Simulation summary

monolayer MoS2 with 1.4 H per nm² adsorbed, in-plane supercell area: 1.40 nm2 by r2SCAN+rVV10 -> Q_Bader (mean) of added H bound to 1 S 0.02 e, average H–S bond length of added H bonded to 1 S 1.399 Å
fluorinated m-HfO2(-111) at a coverage of 18.3 F atoms nm⁻², C atom (bonded to 3 F and C; one of 2 alike) of intact adsorbed hexafluoroacetylacetone (enol), surface coverage 0.76 nm⁻² by PBEsol ΔSCF on r2SCAN+rVV10 geometries (remark: its lab check passed, but had no case like this; the surface is metastable, as it has a lower form; a bond of the surface opens) -> C 1s binding energy (referenced to the vacuum level of the adsorbate-free surface, calibrated to one measured line) 298.39 eV
the reaction CNH* → CN* + H* on Cu(111) by RPBE//rev-vdW-DF2 -> Ea from the adsorbed reactant 1.07 eV
t-phase HfO2 (space group P42/nmc) with 12.5 cation% Al and 12.5 cation% Ta, unstressed, disorder represented by a single Hf24Al4Ta4O64 quasirandom cell by r2SCAN+rVV10 (remark: the tetragonal cell is distorted, and is tetragonal only on average) -> mass density 9.722 g cm⁻³, effective polar phonon frequency 279 cm⁻¹
non-crystalline In–Ga–Zn oxide with [In]:[Ga]:[Zn] = 4:2:3, Ga atom (bonded to 4 O; 3.31 Å from the defect) at interstitial H (charge -1; as a hydroxyl; nearest metals In at 2.6 Å, In at 2.7 Å, In at 2.8 Å, In at 2.8 Å and Zn at 3.1 Å) by r2SCAN meta-GGA (remark: not checked against measurements; a learned potential made the glass; it may ionize in a larger cell; metals trap two of the electrons, and in HSE06 such forms are almost never as stable as charge +1; includes a lasting rearrangement of the glass; without the cell's charged background, about 0.2 eV higher per unit of positive charge; with the core hole its sign may differ) -> ΔEB(Ga 1s, initial state) with respect to the pristine-film Ga average 0.13 eV, initial-state Ga 1s core-level binding energy shift relative to the same atom in the defect-free structure -0.07 eV
splitting of a free SrCl2 molecule into neutral SrCl and Cl fragments by r2SCAN-D4//ωB97X-D3(BJ) (remark: not checked against measurements) -> BDE(0 K) 4.91 eV
hydroxylated (0001) surface of α-Al2O3 with a bridging OH density of 15.3 nm⁻², surface O atom (bonded to H and Al, and to Si of the adsorbate; donating an H bond to O; 0.3 Å above the adsorbate-free surface's top heavy atom) beside intact adsorbed SiCl2, surface coverage 0.73 nm⁻² by r2SCAN ΔSCF on r2SCAN+rVV10 geometries (remark: its lab check passed, but had no case like this) -> O 1s binding energy (referenced to the vacuum level of the adsorbate-free surface, calibrated to one measured line) 536.57 eV, binding energy offset of the oxygen 1s photoemission peak from the substrate's own peak 2.32 eV, initial-state contribution to the substrate-referenced oxygen 1s binding-energy shift 2.12 eV, final-state (screening) contribution to the O 1s binding energy shift from the substrate line 0.20 eV
σ-Ta2Al by rev-vdW-DF2 -> ω_max (no LO–TO splitting) 387 cm⁻¹, ZPE 0.034 eV/atom, vibrational entropy S_vib(298 K), per mol f.u. 97.6 J/(mol K)
RP-phase Sr5Ti4O13, stress-free, space group Ccc2, the ideal Ruddlesden-Popper cell's axes a ≤ b by DFT (PBEsol) (remark: the same calculation in PBEsol on the r2SCAN+rVV10 structure missed its lab check) -> optical dielectric constant ε_opt (E ∥ a) 5.86, high-frequency relative permittivity ε∞ in the b direction 5.86, c-axis electronic dielectric constant 5.67
thermal ALD of NbSi2 on Si-terminated NbSi2(10-12) from NbH3Cp2, then SiH3CH3, doses: 10 Pa for 2 s then 100 Pa for 10 s, with 5 s purges by a mean-field microkinetic model on rev-vdW-DF2 (worse than guessing on published processes) (remark: this model missed its lab check; the model has no sink for the precursor's carbon, so any that stays limits growth; saturation is unsure, as dense layers rebuild the surface; no growth of NbSi2, with solid Nb6C5 favoured; that may be false, as this functional puts deposition too far uphill) -> net Nb growth per cycle at 100 °C 0.00 atoms/nm², net Si growth per cycle at 100 °C 0.00 atoms/nm²
amorphous InGaZnO4 quenched at 3 K/ps, O atom (bonded to 1 In, 1 Ga and 1 Zn; 3.76 Å from the defect) at an O vacancy (charge +2; the missing O was bonded to 2 In, 1 Ga and 1 Zn; nearest metals Zn at 2.0 Å, In at 2.4 Å, Ga at 2.6 Å, In at 2.8 Å and Zn at 3.2 Å) by HSE06 on r2SCAN geometries (remark: such values missed their lab check; a learned potential made the glass; the sign means little, as η is near 1) -> ¹⁷O C_Q 3.67 MHz
tetragonal BaTiO3, Mo in an interstitial position (Mo_i) by r2SCAN with HSE06 band edges (remark: the perfect host is probably unstable at 0 K; a lower state may be missing; an unsure finite-size correction) -> E_ZPL (electron capture, initial charge +6) 1.72 eV, relaxation energy E_rel (electron capture, initial charge +6) 0.94 eV, mean phonon energy of the q → q − 1 electron-capture transition with q = +6 72 meV, Huang–Rhys factor (lower bound) for electron capture in the +6 charge state 13.0, classical nonradiative multiphonon (NMP) barrier for electron capture in charge state +6 0.16 eV, emission FWHM at 300 K for electron capture in charge state +6 0.65 eV
wurtzite AlN (P63mc), vacancy of Al, charge -2, spin 1/2, about Cs symmetry, nucleus: Al with 4 N at 1.80 to 1.93 Å, 4.98 Å from the atom with the most spin, mean of 2 alike by HSE06 hybrid DFT (remark: the isotropic part lacks core polarization) -> smallest-magnitude principal component of A(²⁷Al) -0.27 MHz, intermediate-magnitude principal value of the ²⁷Al hyperfine tensor -1.37 MHz, largest-magnitude principal value of the ²⁷Al hyperfine tensor -1.46 MHz
4H-SiC (P63mc), Sc on Si's site, 4H polytype, quasi-cubic (k) Si site, charge -1, no free-carrier scattering, 1e20 defects/cm³, averaged over directions by PBEsol (partly with r2SCAN force constants) + T-matrix and Boltzmann transport (remark: the same calculation in r2SCAN missed its lab check on dopants that give free carriers; from a small supercell, whose images affect the defect strongly) -> κ_lat at 300 K with the defects modeled as pure mass disorder 338 W/mK
clean (0001) surface of ruthenium, trimethylaluminium adsorbed on a full inhibitor layer of butanethiol (bound by BuSH → C4H9S* + ½ H2; 5.7 per nm²), 1.57 nm² periodic slab model by r2SCAN+rVV10 (remark: not checked against measurements) -> adsorption energy of the intact molecule, negative when bound -0.45 eV
Al1 Pt1 Zr1 (P-62m, hexagonal), relaxed using the r2SCAN functional by r2SCAN + Boltzmann transport with a constant mean free path (remark: this method missed its lab check; so anisotropic that a polycrystal's value can lie far from the mean) -> 1/(e·abs(mean RH)) at 295 K 0.975 ×10²² cm⁻³, Hall mobility μH at 295 K per nanometer of mean free path 3.75 cm²/Vs